Simulation summary

alpha-cristobalite SiO2 (101) surface, single silanol coverage 4.9 /nm², reaction O-Zr(C5H5)(NMe2)2* + NH3 → O-Zr(C5H5)(NH2)(NMe2)* + HNMe2 (co-reactant's ligand exchange; following O-H* + ZrCp(NMe2)3 → O-Zr(C5H5)(NMe2)2* + HNMe2; the grafted Zr is bonded to one O of the surface), 1.63 nm² cell / HSE06-D3(BJ)//r2SCAN+rVV10 (remark: not checked against measurements; other bonds change too) / overall reaction energy, from separated reactants to separated products 0.18 eV / ΔE_rxn from the separated reactants to the adsorbed products, prior to desorption -0.35 eV / product desorption energy 0.53 eV
β-silicon nitride, substitutional bromine on the nitrogen site, on the 2c site with 3 Si neighbours at a mean 1.73 Å / DFT-HSE06 (remark: the host's gap may be too narrow) / (+2/+1) level relative to the valence band maximum 2.44 eV / (+2/+1) level's depth below the conduction band minimum 3.33 eV / (+1/0) level relative to the valence band maximum 3.02 eV / (+1/0) level's depth below the conduction band minimum 2.75 eV
CI3 + Cl channel of gas-phase CClI3 dissociation / CCSD(T)//ωB97X-D3(BJ) (remark: not checked against measurements) / BDE at 0 K 2.75 eV
the gas-phase ligand exchange MoF6 + AlH(CH3)2 → MoHF5 + Al(CH3)2F / PW6B95-D3(BJ)//ωB97X-D3(BJ) (remark: not checked against measurements) / TS enthalpy at 298 K relative to separated reactants (singlet pathway, step 1 of 2) -10.5 kJ mol⁻¹
amorphous In-Ga-Zn oxide (In:Ga:Zn = 4:1:1), O atom (of a hydroxyl; neighbours In at 2.24 Å (which has 6 O), In at 2.25 Å (6 O), In at 2.46 Å (5 O); H at 0.972 Å; 0.97 Å from the defect) at an O vacancy holding two H (charge +2; as one H on metal and a hydroxyl; the missing O was bonded to 4 In; nearest metals In at 2.1 Å, In at 2.2 Å, In at 2.3 Å, In at 2.7 Å and In at 3.6 Å) / HSE06 ΔSCF on r2SCAN geometries (remark: a learned potential made the glass; includes a lasting rearrangement of the glass; without the cell's charged background, about 0.2 eV higher per unit of positive charge) / O 1s core-level binding energy shift relative to the O average in the defect-free film 1.80 eV
bare TiN(100) slab, reaction WCl5 → WCl4* + Cl* at a full inhibitor layer of aniline (bound by aniline → C6H6N* + ½ H2; 4.5 per nm²), 1.78 nm² cell / optB88-vdW//r2SCAN+rVV10 (remark: not checked against measurements; the top may be a constrained point on the way into the layer) / transition-state energy relative to the separated reactants 0.59 eV / ΔE‡ shift of the TS level by the inhibitor (inhibited − uninhibited, best site on each) 5.05 eV
gas-phase reaction BHCl2 → BCl + HCl / CCSD(T)//PBE0-D3(BJ) (remark: the same calculation in ωB97M-V missed its lab check on main-group barriers) / Eyring activation enthalpy at 298 K (single step) 353.1 kJ mol⁻¹
bare Pt(111) slab, one impact of a neutral 6.8 eV Xe atom, incident at 30° from the normal, on a line that passes 1.73 Å from Pt at the top and 1.21 Å from Pt at the top, slab at 0 K, depths below the host's highest atom, negative above it / r2SCAN molecular dynamics (remark: one trajectory, not a mean) / lattice kinetic energy of the slab at time 1.3 fs 0.00 eV / lattice kinetic energy of the slab at time 24 fs 0.00 eV / lattice kinetic energy of the slab at time 44.4 fs 0.00 eV / lattice kinetic energy of the slab at time 65 fs 0.00 eV / lattice kinetic energy of the slab at time 86.6 fs 0.06 eV / lattice kinetic energy of the slab at time 113.4 fs 1.13 eV